{"formula": "freestanding (011)-oriented HfO2 thin film 8 cation layers thick, cut from the ferroelectric orthorhombic Pca2_1 phase", "case": "polar axis c, with 1 × (O²⁻ added on the positive face and O²⁻ taken off on the negative face) per 37 Å² cell", "xc": "r2SCAN on r2SCAN+rVV10 geometries", "remark": "not checked against measurements; it may have no barrier to the lower form; only metastable", "vacuum level of the positively polarized surface relative to the negatively polarized surface [eV]": 1.68}
{"formula": "layered hexagonal (held flat) GaN with Ca on 4.17% of the cation sites and Ta on 2.08% of the cation sites", "case": "stress-free, one quasi-random Ga45Ca2TaN48 cell", "xc": "LDA", "remark": "not checked against measurements", "ΔE relative to wurtzite [meV per formula unit]": 416.8}
{"formula": "the reaction SiBrI3* → SiI3* + Br* on Si-terminated tetragonal WSi2(112)", "xc": "optB88-vdW//rev-vdW-DF2", "remark": "the same calculation in rev-vdW-DF2 missed its lab check; the barrier may be far too high, as the path may not begin at the reactant's lowest pose; the saddle is mainly another motion than the bond's breaking; further bonds break past the saddle", "transition-state energy relative to the gas-phase reactant [eV]": -1.33}
{"formula": "Cu(111) (clean surface)", "case": "reaction [C5H7O2]* + HfCp(NMe2)3 → NMe2* + [C5H7O2]Hf(C5H5)(NMe2)2* (HfCp(NMe2)3 = (cyclopentadienyl)tris(dimethylamido)hafnium) at a full inhibitor layer of acetylacetone (enol) (bound by Hacac → C5H7O2* + ½ H2; 2.7 per nm²), less one molecule per cell,, in-plane cell area 1.48 nm²", "xc": "r2SCAN+rVV10", "remark": "not checked against measurements; a product has no bond to the surface, and might desorb", "reaction energy before product desorption, relative to the separated reactants [eV]": -1.59}
{"formula": "polar orthorhombic (Pca21) HfO2 with Al on 12.5% of the cation sites and compensating vacancies on 3.12% of the O sites, with the dopants filling adjacent cation planes in turn, normal to the polar phase's c axis", "case": "stress-free, Hf28Al4O62 cell, uniform polarization reversal with oxygen crossing the cation planes, through Pbcm", "xc": "r2SCAN+rVV10", "volume per cation at the transition state [Å^3]": 32.00, "calculated Eg (at the transition state) [eV]": 4.24}
{"formula": "amorphous SiO2 surface bearing 1.4 free OH groups per square nanometer", "case": "etch step (*O)3Si(OH) + H2O(g) → (*O)2Si(OH)2 + *OH (H2O breaking the Si-O back bond), at the Si atom initially coordinated to four O atoms at 1.62, 1.64, 1.64 and 1.66 Å, breaking the 1.66 Å bond, 1.45 nm² supercell", "xc": "HSE06-D3(BJ)//r2SCAN+rVV10", "remark": "not checked against measurements; one patch of a glass that a learned potential made; one site of one small amorphous model; the surface is metastable, as it has a lower form", "E_ads of the reactant (negative if bound) [eV]": -1.06}
{"formula": "gaseous GaF3(py)", "case": "name: trifluoro(pyridine)gallium", "xc": "B2GP-PLYP-D3(BJ)//ωB97X-D3(BJ)", "remark": "not checked against measurements", "ionization energy without geometry relaxation [eV]": 11.15, "first adiabatic ionization energy (cation fragmented but still loosely held together) [eV]": 10.64, "EA_vert [eV]": 0.64, "electron affinity E(optimized neutral) − E(optimized anion) [eV]": 1.15, "anion VDE [eV]": 1.47}
{"formula": "clean (001) surface of C54-type TiSi2", "case": "reaction Hf(NMe2)4 → Hf(NMe2)3* + NMe2* (Hf(NMe2)4 = tetrakis(dimethylamido)hafnium) at a full inhibitor layer of (dimethylamino)trimethylsilane (bound by SiMe3(NMe2) → SiC3H9* + C2H6N*; 1.3 per nm²), less one molecule per cell,, A = 1.57 nm², P = 10 Pa", "xc": "transition-state theory on rev-vdW-DF2//r2SCAN+rVV10", "remark": "not checked against measurements; the slab has a lower form; with estimated vibrations", "Arrhenius activation energy of the surface reaction starting from the adsorbed state at 250 °C [eV]": 0.24, "base-10 logarithm of the unimolecular rate constant from the adsorbed state in s⁻¹ at 250 °C": 10.8, "log10 of the reverse rate constant in s⁻¹ at 250 °C": 8.2, "log10(forward TOF / s⁻¹) at 250 °C, without the back reaction": 4.1}
{"formula": "B3 AlP", "case": "Na at the Al position, net charge -2 per defect, number density 1 x 10^20/cm^3, scattering by free charge carriers excluded", "xc": "PBEsol (partly with r2SCAN force constants) + T-matrix and Boltzmann transport", "remark": "the same calculation in r2SCAN missed its lab check on dopants that give free carriers; the defect's scattering is probably a little low", "κL (300 K, boundary MFP 20 nm) [W/m·K]": 8.73, "κL (300 K, boundary MFP 100 nm) [W/m·K]": 16.0, "κL (300 K, boundary MFP 1000 nm) [W/m·K]": 25.2}
{"formula": "the reaction NH3* + F* → NH2* + HF* on Ir(211)", "xc": "RPBE//rev-vdW-DF2", "remark": "a lower minimum lies just before the saddle", "activation energy Ea (reference: reactants adsorbed separately) [eV]": 0.72}
{"formula": "SiF2/NbSi2(10-12) (Si-terminated)", "xc": "rev-vdW-DF2", "remark": "this method missed its lab check", "energy of adsorption (negative = exothermic) [eV]": -1.80, "reaction energy to form it from the gases HF, SiH4 and H2 [eV]": -2.90}
{"formula": "reaction MoCp(CO)2* → Mo(CO)2* + (Cp)* on Mo(321)", "xc": "harmonic transition-state theory on rev-vdW-DF2", "remark": "this method missed its lab check on barriers; the saddle has no imaginary mode on a rigid slab; the barrier may be too low, as DFT didn't follow the whole path; the saddle is mainly another motion than the bond's breaking", "log10 of the forward rate coefficient in s⁻¹ at 200 °C": 10.5, "log10 of the forward rate coefficient in s⁻¹ at 300 °C": 11.0, "log10 of the forward rate coefficient in s⁻¹ at 400 °C": 11.3, "common logarithm of the rate constant of the back reaction in s⁻¹ per site, at 300 °C and unit coverages": 6.0}
{"formula": "amorphous In-Ga-Zn oxide (In:Ga:Zn = 4:2:3)", "case": "In atom (with a share of the trapped electrons; neighbours O at 2.05, 2.16, 2.20, 2.31 and 2.42 Å; nearest metal Zn at 2.98 Å; 2.14 Å from the defect) at an O vacancy holding one H (charge -1; as H on metal; the missing O was bonded to 1 In, 1 Ga and 2 Zn; nearest metals In at 1.4 Å, In at 2.1 Å, In at 2.1 Å, Zn at 3.0 Å and Ga at 3.4 Å)", "xc": "HSE06 ΔSCF on r2SCAN geometries", "remark": "not checked against measurements; a learned potential made the glass; metals trap two of the electrons, and in HSE06 such forms are almost never as stable as charge +1; without the cell's charged background, about 0.2 eV higher per unit of positive charge", "In 3d core-level shift (CLS) from the mean In binding energy in the pristine film [eV]": -0.52}
{"formula": "Br atom elimination from TaCl2Br upon gas-phase electron capture to leave the TaCl2⁻ anion", "xc": "CCSD(T)//ωB97X-D3(BJ)", "remark": "not checked against measurements; a ground state's spin is unsure", "minimum energy thermochemically required for the reaction at 0 K [eV]": 2.37}
{"formula": "Br-substituted β-Ga2O3(010) (rearranged, initially clean, 2.9 O replaced per nm², 2 Br per replaced O)", "case": "reaction O(surface) + Br2(g) → 2 Br(surface) + 1/2 O2(g), 1.37 nm² slab cell", "xc": "HSE06//r2SCAN+rVV10", "remark": "not checked against measurements; a rebuilt layer, which a real surface needn't reach", "integral reaction energy at this coverage, averaged from zero coverage [eV]": -0.83}
{"formula": "amorphous TiO2 with 4.1×10¹⁴ OH/cm²", "case": "reaction Ru(cymene)(chd) → Ru(cymene)* + chd (Ru(cymene)(chd) = (1,3-cyclohexadiene)(p-cymene)ruthenium), in-plane cell area 1.46 nm²", "xc": "r2SCAN+rVV10", "remark": "one patch of a glass that a learned potential made", "length of the new Ru-O bond in the product [Å]": 2.09}
{"formula": "gas-phase insertion Ni(tmeda)Cl2 + SiH2 → Ni(SiH2Cl)(tmeda)Cl", "case": "tmeda: tetramethylethylenediamine", "xc": "collision theory for hard spheres 5 Å across", "remark": "not checked against measurements; no saddle was found, and the real rate may be far lower; needs a change of spin, so may be far slower; may be far slower at low pressure", "upper limit on log10 of the high-pressure limiting rate coefficient in cm³ molecule⁻¹ s⁻¹ for the singlet channel at 100 °C": -9.4, "upper limit on log10 of the high-pressure limiting rate coefficient in cm³ molecule⁻¹ s⁻¹ for the singlet channel at 200 °C": -9.3, "upper limit on log10 of the high-pressure limiting rate coefficient in cm³ molecule⁻¹ s⁻¹ for the singlet channel at 300 °C": -9.3, "upper limit on log10 of the high-pressure limiting rate coefficient in cm³ molecule⁻¹ s⁻¹ for the singlet channel at 400 °C": -9.2}
{"formula": "low-density a-InGaZnO4 model with ρ = 5.53 g·cm⁻³", "case": "O vacancy holding one H (charge 0; as H on metal; the missing O was bonded to 1 In, 1 Ga and 2 Zn; nearest metals Ga at 1.9 Å, Zn at 2.0 Å, In at 2.2 Å, Zn at 2.7 Å and Ga at 3.5 Å)", "xc": "LAK on r2SCAN geometries", "remark": "not checked against measurements; a learned potential made the glass; it may ionize in a larger cell; this form is never the stable one in HSE06", "second-moment width √M2 of the full In, Ga and H ESR hyperfine envelope [mT]": 712.0, "standard deviation σ of the entire In, Ga and H hyperfine pattern in ESR after removing the nucleus with the largest contribution [mT]": 19.2, "normalized participation ratio of the spin density (~170-atom cell)": 0.028}
{"formula": "HfCp2Me2 adsorbed on β-Si3N4(0001) with 6.0 F and 6.0 NH per nm²", "case": "coverage 0.67 per nm², intact", "xc": "RPBE-D3//r2SCAN+rVV10", "remark": "not checked against measurements; at best metastable, as a reacted form is lower in r2SCAN+rVV10", "adsorption energy, defined as E(adsorbate/surface) − E(surface) − E(free adsorbate) [eV]": -0.56}
{"formula": "amorphous In-Ga-Zn oxide (In:Ga:Zn = 2:1:1)", "case": "O atom (bonded to 2 In, 1 Ga and 1 Zn; 3.26 Å from the defect) at interstitial H (charge -1; as H on metal; nearest metals Zn at 1.7 Å, In at 1.9 Å, In at 2.6 Å, Zn at 2.7 Å and In at 3.0 Å)", "xc": "HSE06 on r2SCAN geometries", "remark": "such values missed their lab check; a learned potential made the glass; usually not the lowest form at this charge; the sign means little, as η is near 1", "oxygen-17 quadrupolar coupling C_Q [MHz]": -0.60}
{"formula": "amorphous In-Zn oxide (In:Zn = 1:1)", "case": "O atom (bonded to 3 In; 3.77 Å from the defect) at an O vacancy (charge 0; the missing O was bonded to 2 In and 1 Zn; nearest metals Zn at 1.7 Å, In at 1.7 Å, In at 2.1 Å, In at 3.2 Å and In at 3.4 Å)", "xc": "LAK on r2SCAN geometries", "remark": "such values missed their lab check; a learned potential made the glass", "oxygen-17 quadrupolar coupling C_Q [MHz]": 4.94}
{"formula": "gaseous Ge(O)Me2", "case": "name: dimethyloxogermanium", "xc": "ωB97M-V//ωB97X-D3(BJ)", "Ge 4p character of the excess-electron orbital in the relaxed anion [%]": 37, "O 2p character of the excess-electron orbital in the relaxed anion [%]": 24, "Ge 4s character of the excess-electron orbital in the relaxed anion [%]": 14, "C 2p character of the excess-electron orbital in the relaxed anion [%]": 8, "H 1s character of the excess-electron orbital in the relaxed anion [%]": 5, "contribution from outside the free atoms' occupied shells to the extra electron's orbital in the optimised anion [%]": 9}
{"formula": "Si(100)-(2×1):Cl with one Cl on each dimer atom", "case": "etch step (*Ge)2(*GeCl)SiCl + HCl(g) → (*Ge)2SiCl2 + *GeHCl (HCl breaking the Si-Ge dimer bond; Ge in place of three of the site's Si neighbours), 1.18 nm² slab cell", "xc": "transition-state theory on r2SCAN+rVV10", "remark": "this method missed its lab check on barriers", "log10 of the reaction rate per free site (s⁻¹) from the gas at 1 Torr and 25 °C": -23.0, "log10 of the reaction rate per free site (s⁻¹) from the gas at 1 Torr and 250 °C": -12.0, "log10 of the reaction rate per free site (s⁻¹) from the gas at 1 Torr and 600 °C": -6.1, "log10 of the rate coefficient in s⁻¹ for crossing the activation barrier from the adsorbed state, 25 °C": -16.6, "log10 of the rate coefficient in s⁻¹ for crossing the activation barrier from the adsorbed state, 250 °C": -4.7}
{"formula": "InP", "case": "interstitial P, charge +2, spin 1/2, about C3v symmetry, nucleus: In with 4 P at 2.53 to 2.75 Å, 5.04 Å from the atom with the most spin, mean of 3 alike", "xc": "PBEsol on HSE06 geometries", "remark": "this charge is never the stable one", "Voronoi atomic spin population ρ [electrons]": 0.006}
{"formula": "TaSi2(10-12)-Si surface carrying an atomic Cl adlayer", "case": "slab cell with a surface area of 1.53 nm²", "xc": "rev-vdW-DF2", "remark": "the surface itself rearranges", "work function at a coverage of 7.9 per nm² [eV]": 5.36, "Bader net charge per adsorbed species (mean) at 7.9/nm² [e]": -0.68, "work function at a coverage of 11.1 per nm² [eV]": 5.61, "Bader net charge per adsorbed species (mean) at 11.1/nm² [e]": -0.67}
{"formula": "Si–H bond cleavage in SiH(SiH3)2-H (Si cluster model) by H2O in aqueous solution", "case": "1 further explicit water, in pure water, direct path with no adduct", "xc": "LC-ωPBE-D3(BJ)/SMD//B3LYP-D4", "remark": "this method missed its lab check; the change with temperature is unreliable", "decadic logarithm of the Eyring–Polanyi rate per bond in s⁻¹ at 80 °C in neat water": -13.2, "decadic logarithm of the Eyring–Polanyi rate per bond in s⁻¹ at 160 °C in neat water": -9.8}
{"formula": "cubic TiN", "sg": "Fm-3m", "case": "free-standing [110] nanowire (d = 0.49 nm), 6 atoms per unit cell, composition Ti3N3", "xc": "PBEsol on rescaled r2SCAN geometries", "density of states at the Fermi level [states/(eV atom)]": 0.507}
{"formula": "amorphous Al2O3 on amorphous InGaZnO4", "case": "Al atom (bonded to 3 O at 1.77 to 2.01 Å; 1.6 Å from the defect's centre; 3.7 Å into the amorphous Al2O3 from the interface) at an O vacancy (charge 0; 5.1 Å into the amorphous Al2O3 from the interface) in a stack", "xc": "PBEsol ΔSCF on HSE06 geometries", "remark": "atoms' shifts narrowly missed their lab check; one small model of the interface; the frozen core made Al's shifts 12% off in test molecules", "Al 2p core-level shift with respect to the mean binding energy in the interior of a-Al2O3 without the defect [eV]": -0.69, "aluminum 2p chemical shift excluding final-state screening, referred to the average photoemission line inside the amorphous Al2O3 film without the defect [eV]": 0.06, "Al 2p final-state shift, referenced to the mean peak position in the interior of the pristine amorphous Al2O3 [eV]": -0.75}
{"formula": "amorphous Al2O3 with 7.2×10¹⁴ OH/cm²", "case": "reaction MoCl5 → MoCl4* + Cl* at a full inhibitor layer of CF3C2H4SH (bound by CF3C2H4SH + OH* → C3H4SF3* + H2O; 2.7 per nm²), less one molecule per cell,, A = 1.11 nm², P = 10 Pa", "xc": "transition-state theory on HSE06-D3(BJ)//r2SCAN+rVV10", "remark": "not checked against measurements; a product has no bond to the surface, and might desorb; from a constrained structure, not a true saddle; one patch of a glass that a learned potential made; other bonds change too; the product can fall back, so it assumes a further step that takes 1 s; the slab has a lower form; with estimated vibrations", "log10 of the net rate per site in s⁻¹ at 250 °C, ignoring competing reactions": -1.2, "log10 of the net rate per site in s⁻¹ at 400 °C, ignoring competing reactions": 1.1, "log10 of the net rate per site in s⁻¹ at 550 °C, ignoring competing reactions": 0.4}
{"formula": "dissociation of adsorbed SiCl3I into adsorbed SiCl3 and I on the Co/Si-terminated CoSi(100) surface", "xc": "r2SCAN+rVV10//rev-vdW-DF2", "remark": "the same calculation in rev-vdW-DF2 missed its lab check; the slab's lower magnetic state isn't used", "forward barrier Ea,fwd, referenced to the adsorbed reactant [eV]": 0.18, "transition-state energy relative to the gas-phase reactant [eV]": -0.97}
{"formula": "Co single atom on pristine 1T-phase PtS2 monolayer, free-standing", "xc": "r2SCAN+rVV10", "remark": "this method missed its lab check", "binding strength at the deepest site, measured from the isolated atom (positive if bound) [eV]": 3.22, "ETS − E_free atom for penetration through the sheet [eV]": -0.79, "energy at the most stable site relative to bulk Co [eV]": 1.67, "ETS for penetration vs. bulk Co [eV]": 4.11}
{"formula": "capacitor stack at 0 V (film: wurtzite GaN (0001), both electrodes: W-terminated WN (0001))", "case": "8 cation planes thick, NiAs-type WN strained to fit the film, single domain", "xc": "RPBE on r2SCAN+rVV10 geometries", "remark": "the same calculation in r2SCAN+rVV10 missed its lab check; an interface reacted; carriers spilled into the film in r2SCAN+rVV10, so barriers and fields reflect a pinned band edge, not the interface; includes any change in the interface's bonding", "ferroelectric modulation of the electron barrier height (polarisation away from minus towards the electrode) [eV]": -0.56}